formula	space group	functional	volume [A^3/atom]
MoReO4Cl2	P21/m	r2SCAN+rVV10	21.0
LaAu2	P6/mmm	PBE	24.7
RbScW2O8	P-3m1	r2SCAN	18.5
SrSiF6	R-3	r2SCAN	11.6
RbZnUTe3	Cmcm	r2SCAN	36.8
Gd2Ni	I4/mcm	r2SCAN	24.2
NaYF4	P-6	r2SCAN	12.0
MnCrO3(OH)	P21	r2SCAN+U	8.4